First-principles data

Task: estimate the r²SCAN result for the calcium magnesium zinc germanide Ca2Mg3Zn3Ge3 (P-62m, hexagonal).
Answer: nearest neighbours (Zn–Ge) 2.54 Å, nearest neighbours (Mg–Ge) 2.68 Å and nearest neighbours (Ca–Ge) 3.24 Å

Q: What does r²SCAN give for the thallium thulium fluoride Tl2TmF5 (Immm, orthorhombic)?
A: The formation energy is -3.19 eV/atom.